First-principles data

1. Rb3TiF7 (P4/mbm), electrons: HSE06 + SOC (remark: The electrons are so heavy that they may hop rather than move in bands, which the calculation assumes) Seebeck coefficient at 900 K (doping 1e+18 per cm³) -890 μV/K, Seebeck coefficient at 900 K (doping 1e+19 per cm³) -692 μV/K, Seebeck coefficient at 900 K (doping 1e+20 per cm³) -493 μV/K, Seebeck coefficient at 900 K (doping 1e+21 per cm³) -293 μV/K
2. AgCNH2S2 (I-42d, No. 122), electrons: HSE06 + SOC Seebeck coefficient at 900 K (doping 1e+18 per cm³) -650 μV/K, Seebeck coefficient at 900 K (doping 1e+19 per cm³) -452 μV/K, Seebeck coefficient at 900 K (doping 1e+20 per cm³) -257 μV/K, Seebeck coefficient at 900 K (doping 1e+21 per cm³) -80 μV/K
3. Ca2GaAlO5 (Ima2), holes: r2SCAN + SOC Seebeck coefficient at 900 K (doping 1e+18 per cm³) 695 μV/K, Seebeck coefficient at 900 K (doping 1e+19 per cm³) 497 μV/K, Seebeck coefficient at 900 K (doping 1e+20 per cm³) 299 μV/K, Seebeck coefficient at 900 K (doping 1e+21 per cm³) 115 μV/K
4. ordered Hg0.25Cd0.75Te (P-43m, No. 215), holes: HSE06 + SOC Seebeck coefficient at 900 K (doping 1e+18 per cm³) 554 μV/K, Seebeck coefficient at 900 K (doping 1e+19 per cm³) 407 μV/K, Seebeck coefficient at 900 K (doping 1e+20 per cm³) 219 μV/K, Seebeck coefficient at 900 K (doping 1e+21 per cm³) 86 μV/K
5. TlAlF4 (C2/c), electrons: r2SCAN + SOC Seebeck coefficient at 900 K (doping 1e+18 per cm³) -728 μV/K, Seebeck coefficient at 900 K (doping 1e+19 per cm³) -530 μV/K, Seebeck coefficient at 900 K (doping 1e+20 per cm³) -333 μV/K, Seebeck coefficient at 900 K (doping 1e+21 per cm³) -145 μV/K
6. hafnium pentatelluride (Cmcm, No. 63), electrons: r2SCAN + SOC (remark: The undoped crystal's own electrons and holes change the coefficient by 10 μV/K or more up to 10¹⁹ per cm³ at 300 K, up to 10²⁰ at 600 K and up to 10²⁰ at 900 K, and the second set's often at heavier doping and lower temperature too. Those values hang on the gap, and on giving electrons and holes the same relaxation time. r2SCAN can close a real gap. HSE06 gives these bands a gap of 0.06 eV) Seebeck coefficient at 900 K (doping 1e+18 per cm³) -61 μV/K, Seebeck coefficient at 900 K (doping 1e+19 per cm³) -71 μV/K, Seebeck coefficient at 900 K (doping 1e+20 per cm³) -150 μV/K, Seebeck coefficient at 900 K (doping 1e+21 per cm³) -120 μV/K
7. ordered Cd0.2Zn0.8Se0.8S0.2 (Imm2, No. 44), holes: HSE06 + SOC Seebeck coefficient at 900 K (doping 1e+18 per cm³) 673 μV/K, Seebeck coefficient at 900 K (doping 1e+19 per cm³) 475 μV/K, Seebeck coefficient at 900 K (doping 1e+20 per cm³) 283 μV/K, Seebeck coefficient at 900 K (doping 1e+21 per cm³) 127 μV/K
8. silicon monosulfide (Cmc2_1, No. 36), holes: r2SCAN + SOC (remark: The undoped crystal's own electrons and holes change the coefficient by 10 μV/K or more up to 10¹⁹ per cm³ at 600 K and up to 10¹⁹ at 900 K, and the second set's often at heavier doping and lower temperature too. Those values, of which some even have their sign reversed, hang on the gap, and on giving electrons and holes the same relaxation time. r2SCAN usually makes a gap too narrow. HSE06 gives these bands a gap of 0.83 eV) Seebeck coefficient at 900 K (doping 1e+18 per cm³) -52 μV/K, Seebeck coefficient at 900 K (doping 1e+19 per cm³) 99 μV/K, Seebeck coefficient at 900 K (doping 1e+20 per cm³) 208 μV/K, Seebeck coefficient at 900 K (doping 1e+21 per cm³) 71 μV/K
9. OSSb2Se (C2/m, No. 12), holes: HSE06 + SOC Seebeck coefficient at 900 K (doping 1e+18 per cm³) 732 μV/K, Seebeck coefficient at 900 K (doping 1e+19 per cm³) 534 μV/K, Seebeck coefficient at 900 K (doping 1e+20 per cm³) 337 μV/K, Seebeck coefficient at 900 K (doping 1e+21 per cm³) 147 μV/K
10. zinc-blende cadmium selenide (F-43m, No. 216), holes: HSE06 + SOC Seebeck coefficient at 900 K (doping 1e+18 per cm³) 668 μV/K, Seebeck coefficient at 900 K (doping 1e+19 per cm³) 470 μV/K, Seebeck coefficient at 900 K (doping 1e+20 per cm³) 279 μV/K, Seebeck coefficient at 900 K (doping 1e+21 per cm³) 129 μV/K
11. Bi2NiRuZr2 (I-42d, No. 122), holes: r2SCAN + SOC (remark: The undoped crystal's own electrons and holes change the coefficient by 10 μV/K or more up to 10¹⁸ per cm³ at 600 K and up to 10¹⁹ at 900 K, and the second set's often at heavier doping and lower temperature too. Those values, of which some even have their sign reversed, hang on the gap, and on giving electrons and holes the same relaxation time. HSE06 gives these bands a gap of 0.67 eV) Seebeck coefficient at 900 K (doping 1e+18 per cm³) -22 μV/K, Seebeck coefficient at 900 K (doping 1e+19 per cm³) 229 μV/K, Seebeck coefficient at 900 K (doping 1e+20 per cm³) 343 μV/K, Seebeck coefficient at 900 K (doping 1e+21 per cm³) 187 μV/K
12. baryte (barium sulfate), electrons: r2SCAN + SOC Seebeck coefficient at 900 K (doping 1e+18 per cm³) -575 μV/K, Seebeck coefficient at 900 K (doping 1e+19 per cm³) -379 μV/K, Seebeck coefficient at 900 K (doping 1e+20 per cm³) -201 μV/K, Seebeck coefficient at 900 K (doping 1e+21 per cm³) -105 μV/K
13. Cu2Se2SiTe2Zn (C2, No. 5), electrons: r2SCAN + SOC (remark: The undoped crystal's own electrons and holes change the coefficient by 10 μV/K or more up to 10¹⁸ per cm³ at 900 K, and the second set's often at heavier doping and lower temperature too. Those values hang on the gap, and on giving electrons and holes the same relaxation time. r2SCAN usually makes a gap too narrow. HSE06 gives these bands a gap of 1.24 eV) Seebeck coefficient at 900 K (doping 1e+18 per cm³) -364 μV/K, Seebeck coefficient at 900 K (doping 1e+19 per cm³) -333 μV/K, Seebeck coefficient at 900 K (doping 1e+20 per cm³) -173 μV/K
14. double perovskite barium holmium niobate, electrons: HSE06 hybrid DFT Seebeck coefficient at 900 K (doping 1e+18 per cm³) -767 μV/K, Seebeck coefficient at 900 K (doping 1e+19 per cm³) -569 μV/K, Seebeck coefficient at 900 K (doping 1e+20 per cm³) -370 μV/K, Seebeck coefficient at 900 K (doping 1e+21 per cm³) -175 μV/K
15. Ag3LaSe3 (R-3, No. 148), holes: r2SCAN + SOC Seebeck coefficient at 900 K (doping 1e+18 per cm³) 696 μV/K, Seebeck coefficient at 900 K (doping 1e+19 per cm³) 500 μV/K, Seebeck coefficient at 900 K (doping 1e+20 per cm³) 311 μV/K, Seebeck coefficient at 900 K (doping 1e+21 per cm³) 147 μV/K
16. ordered ZnGeAs0.5P1.5 (C2, No. 5), electrons: HSE06 + SOC Seebeck coefficient at 900 K (doping 1e+18 per cm³) -703 μV/K, Seebeck coefficient at 900 K (doping 1e+19 per cm³) -505 μV/K, Seebeck coefficient at 900 K (doping 1e+20 per cm³) -312 μV/K, Seebeck coefficient at 900 K (doping 1e+21 per cm³) -143 μV/K
17. Sc6TeO12 (R-3), electrons: HSE06 + SOC Seebeck coefficient at 900 K (doping 1e+18 per cm³) -725 μV/K, Seebeck coefficient at 900 K (doping 1e+19 per cm³) -527 μV/K, Seebeck coefficient at 900 K (doping 1e+20 per cm³) -330 μV/K, Seebeck coefficient at 900 K (doping 1e+21 per cm³) -138 μV/K
18. FGaMoO4 (P4/nmm, No. 129), electrons: HSE06 + SOC Seebeck coefficient at 900 K (doping 1e+18 per cm³) -752 μV/K, Seebeck coefficient at 900 K (doping 1e+19 per cm³) -554 μV/K, Seebeck coefficient at 900 K (doping 1e+20 per cm³) -356 μV/K, Seebeck coefficient at 900 K (doping 1e+21 per cm³) -164 μV/K
19. CaBi4O9 (P2/c), holes: r2SCAN + SOC (remark: The undoped crystal's own electrons and holes change the coefficient by 10 μV/K or more up to 10¹⁸ per cm³ at 900 K, and the second set's often at heavier doping and lower temperature too. Those values hang on the gap, and on giving electrons and holes the same relaxation time. r2SCAN usually makes a gap too narrow. HSE06 gives these bands a gap of 2.13 eV) Seebeck coefficient at 900 K (doping 1e+18 per cm³) 753 μV/K, Seebeck coefficient at 900 K (doping 1e+19 per cm³) 579 μV/K, Seebeck coefficient at 900 K (doping 1e+20 per cm³) 381 μV/K, Seebeck coefficient at 900 K (doping 1e+21 per cm³) 186 μV/K
20. LaO12Y7 (C2/c, No. 15), holes: r2SCAN + SOC (remark: The holes are so heavy that they may hop rather than move in bands, which the calculation assumes) Seebeck coefficient at 900 K (doping 1e+18 per cm³) 838 μV/K, Seebeck coefficient at 900 K (doping 1e+19 per cm³) 640 μV/K, Seebeck coefficient at 900 K (doping 1e+20 per cm³) 441 μV/K, Seebeck coefficient at 900 K (doping 1e+21 per cm³) 242 μV/K
21. CaAlH5 (P21/c), holes: HSE06 + SOC Seebeck coefficient at 900 K (doping 1e+18 per cm³) 650 μV/K, Seebeck coefficient at 900 K (doping 1e+19 per cm³) 452 μV/K, Seebeck coefficient at 900 K (doping 1e+20 per cm³) 263 μV/K, Seebeck coefficient at 900 K (doping 1e+21 per cm³) 112 μV/K
22. ordered Ba0.75Sr0.25TiO3 (I4mm, No. 107), holes: r2SCAN + SOC Seebeck coefficient at 900 K (doping 1e+18 per cm³) 766 μV/K, Seebeck coefficient at 900 K (doping 1e+19 per cm³) 568 μV/K, Seebeck coefficient at 900 K (doping 1e+20 per cm³) 370 μV/K, Seebeck coefficient at 900 K (doping 1e+21 per cm³) 182 μV/K
23. TbAsO4 (I41/amd), electrons: r2SCAN + SOC Seebeck coefficient at 900 K (doping 1e+18 per cm³) -540 μV/K, Seebeck coefficient at 900 K (doping 1e+19 per cm³) -343 μV/K, Seebeck coefficient at 900 K (doping 1e+20 per cm³) -162 μV/K
24. Al3BN4 (Cm, No. 8), holes: r2SCAN + SOC Seebeck coefficient at 900 K (doping 1e+18 per cm³) 813 μV/K, Seebeck coefficient at 900 K (doping 1e+19 per cm³) 615 μV/K, Seebeck coefficient at 900 K (doping 1e+20 per cm³) 418 μV/K, Seebeck coefficient at 900 K (doping 1e+21 per cm³) 234 μV/K